When Ba4O(IO6)(OH) [Amm2] is calculated with HSE, the computed least direct gap is 2.82 eV.
We ran HSE on Cs2CO3 [P63/mmc] and found that its computed least direct gap is 4.89 eV.
When SrBeF4 [I41/amd] is calculated with HSE, the computed least direct gap is 9.86 eV.
We ran r2SCAN+rVV10 on PbTeBr6 [R-3] and found that its computed least direct gap is 1.71 eV.
When Cu4WS5 [F-43m] is calculated with r2SCANh, the computed least direct gap is 1.33 eV, the density is 4.16 g/cm³ and the energy above competing phases is 144 meV/atom.
When BiTe2O5Cl [P4/mmm] is calculated with HSE, the computed least direct gap is 2.12 eV.
We ran HSE on Li2SnSe3 [Cc] and found that its computed least direct gap is 2.17 eV.
We ran HSE on K2ZnAc2S5 [P3m1] and found that its computed least direct gap is 2.99 eV.